Simulation summary

Crystal	System	Functional	Remark	N_contacts/A for Zr(film)–Mo(electrode) [per nm²]	Closest Zr(film)···Mo(electrode) contact [angstrom]	Average contact length d_avg from zirconium in the film to molybdenum in the electrode [angstrom]
a shorted capacitor of polar (Pca21) Hf0.5Zr0.5O2 (001) between Mo(110) electrodes	8 cation planes thick, ordered alloy, bcc Mo strained to fit the film, abrupt single-domain model, polarization counted from cubic fluorite, with 1/2 O removed and 1/2 F added for each outermost cation at its top interface, polarized away from the top interface, at the interface that the polarization points toward	r²SCAN+rVV10	not checked against measurements; the film reconstructed here	13.9	2.79	3.18